DFT results

Within r²SCAN+rVV10, a single platinum adatom at a close-packed step of Au(100) (remark: the adatom is metastable, as it's lower once it enters or rearranges the surface) is found to have a nearest-neighbour distance to Au at the foot of the step of 2.63 Å, a Bader net atomic charge at the bottom of the step of -0.15 e and a magnitude of the Hirshfeld-partitioned spin moment at the step foot of 0.00 μB.